Simulation summary

Sc2SSeH2 (#164) by MACE-MPA-0+D3(BJ) (machine-learned potential) => elastic constant C44 68.25 GPa, Poisson's ratio (Hill average) 0.233, longitudinal speed of sound in a polycrystal 6.856 km/s, transverse speed of sound in a polycrystal 4.045 km/s, elastic Debye temperature 564.5 K
Na3Sr3P2Sb (P-62m) by PET-OMat-S (machine-learned potential) => elastic constant C44 27.18 GPa, Poisson's ratio (Hill average) 0.197, longitudinal speed of sound in a polycrystal 4.457 km/s, transverse speed of sound in a polycrystal 2.739 km/s, elastic Debye temperature 297.4 K
La2NiGaC (P4/mmm) by PET-OMat-S (machine-learned potential) => elastic constant C44 26.33 GPa, Poisson's ratio (Hill average) 0.356, longitudinal speed of sound in a polycrystal 4.186 km/s, transverse speed of sound in a polycrystal 1.980 km/s, elastic Debye temperature 238.9 K
delafossite CoPtO2 by PET-OMAD-S (machine-learned potential) => elastic constant C44 72.33 GPa, Poisson's ratio (Hill average) 0.323, longitudinal speed of sound in a polycrystal 5.797 km/s, transverse speed of sound in a polycrystal 2.966 km/s, elastic Debye temperature 458.1 K
Au3PdTi2 (#99) by MACE-MPA-0 (machine-learned potential) => elastic constant C44 73.10 GPa, Poisson's ratio (Hill average) 0.327
Si3GeSn2 (P3m1) by GFN1-xTB (tight binding) => elastic constant C44 20.83 GPa, Poisson's ratio (Hill average) 0.337, Vickers hardness (empirical estimate) 3.671 GPa, longitudinal speed of sound in a polycrystal 4.833 km/s, transverse speed of sound in a polycrystal 2.394 km/s, elastic Debye temperature 271.0 K
Ga2Ba (#141) by PET-MAD-S 1.6 (machine-learned potential) (remark: doubtful: the cell is unstable against strain in DFT) => elastic constant C44 26.17 GPa, Poisson's ratio (Hill average) 0.281
Zn2AuLaGe (#107) by PET-OMat-S (machine-learned potential) => elastic constant C44 43.26 GPa, Poisson's ratio (Hill average) 0.316, longitudinal speed of sound in a polycrystal 3.779 km/s, transverse speed of sound in a polycrystal 1.959 km/s, elastic Debye temperature 238.1 K
Ni5ZrAs (#123) by PET-OMat-S (machine-learned potential) => elastic constant C44 65.56 GPa, Poisson's ratio (Hill average) 0.345, longitudinal speed of sound in a polycrystal 5.373 km/s, transverse speed of sound in a polycrystal 2.615 km/s, elastic Debye temperature 369.0 K
Al3NiTa2 (#194) by SevenNet-l3i5 (machine-learned potential) => elastic constant C44 69.10 GPa, Poisson's ratio (Hill average) 0.288, longitudinal speed of sound in a polycrystal 5.238 km/s, transverse speed of sound in a polycrystal 2.860 km/s, elastic Debye temperature 387.0 K
CsPS2 (R-3m) by MACE-MPA-0 (machine-learned potential) => elastic constant C44 24.76 GPa, Poisson's ratio (Hill average) 0.217, longitudinal speed of sound in a polycrystal 4.356 km/s, transverse speed of sound in a polycrystal 2.620 km/s, elastic Debye temperature 294.7 K
Al3Cu3NbTa (#99) by PET-OMAD-S (machine-learned potential) => elastic constant C44 70.48 GPa, Poisson's ratio (Hill average) 0.299, longitudinal speed of sound in a polycrystal 5.327 km/s, transverse speed of sound in a polycrystal 2.854 km/s, elastic Debye temperature 389.4 K
TlScS2 (#166) by PET-MAD-S 1.6 (machine-learned potential) => elastic constant C44 28.09 GPa, Poisson's ratio (Hill average) 0.230, longitudinal speed of sound in a polycrystal 3.910 km/s, transverse speed of sound in a polycrystal 2.315 km/s, elastic Debye temperature 266.8 K
RbBrF2 (#166) by vdW-DF3-opt1 => elastic constant C44 -2.25 GPa
BiNaTe2 (#160) by PET-MAD-S 1.6 (machine-learned potential) => elastic constant C44 6.41 GPa, Poisson's ratio (Hill average) 0.324, longitudinal speed of sound in a polycrystal 2.666 km/s, transverse speed of sound in a polycrystal 1.359 km/s, elastic Debye temperature 140.3 K
CsNaCdS2 (I-4m2) by SevenNet-0 (machine-learned potential) => elastic constant C44 5.05 GPa, Poisson's ratio (Hill average) 0.308, longitudinal speed of sound in a polycrystal 2.959 km/s, transverse speed of sound in a polycrystal 1.559 km/s, elastic Debye temperature 168.7 K
CuRbCs4O2Se (#123) by MACE-MPA-0 (machine-learned potential) => elastic constant C44 4.43 GPa, Poisson's ratio (Hill average) 0.327, longitudinal speed of sound in a polycrystal 2.752 km/s, transverse speed of sound in a polycrystal 1.395 km/s, elastic Debye temperature 140.9 K
Zn4SrBa (#191) by PET-OMat-S (machine-learned potential) => elastic constant C44 11.26 GPa, Poisson's ratio (Hill average) 0.334, longitudinal speed of sound in a polycrystal 3.035 km/s, transverse speed of sound in a polycrystal 1.515 km/s, elastic Debye temperature 167.5 K
In2Mg3Se6 (#146) by PET-OMat-S+D3(BJ) (machine-learned potential) => elastic constant C44 13.78 GPa, highest zone-centre vibration of the computed cell 336.9 cm⁻¹, Poisson's ratio (Hill average) 0.310, longitudinal speed of sound in a polycrystal 3.522 km/s, transverse speed of sound in a polycrystal 1.848 km/s, elastic Debye temperature 204.2 K
LuSbTe (I4/mmm) by r²SCAN => elastic constant C44 26.69 GPa, Poisson's ratio (Hill average) 0.273, longitudinal speed of sound in a polycrystal 3.662 km/s, transverse speed of sound in a polycrystal 2.046 km/s, elastic Debye temperature 225.0 K
SnZrTe4 (#82) by PET-OMAD-S (machine-learned potential) => elastic constant C44 9.15 GPa, Poisson's ratio (Hill average) 0.250, longitudinal speed of sound in a polycrystal 1.975 km/s, transverse speed of sound in a polycrystal 1.140 km/s, elastic Debye temperature 114.6 K
NiLaCa2 (#99) by PET-OMat-S (machine-learned potential) => elastic constant C44 11.38 GPa, Poisson's ratio (Hill average) 0.314, longitudinal speed of sound in a polycrystal 3.467 km/s, transverse speed of sound in a polycrystal 1.806 km/s, elastic Debye temperature 191.6 K
Sr3STe2 (P-3m1) by PET-OMat-S (machine-learned potential) => elastic constant C44 29.53 GPa, Poisson's ratio (Hill average) 0.240, longitudinal speed of sound in a polycrystal 3.882 km/s, transverse speed of sound in a polycrystal 2.270 km/s, elastic Debye temperature 230.6 K
LiBa2CuAs2 (P-6m2) by PET-MAD-S 1.6+D3(BJ) (machine-learned potential) => elastic constant C44 36.32 GPa, Poisson's ratio (Hill average) 0.199, longitudinal speed of sound in a polycrystal 4.202 km/s, transverse speed of sound in a polycrystal 2.576 km/s, elastic Debye temperature 288.1 K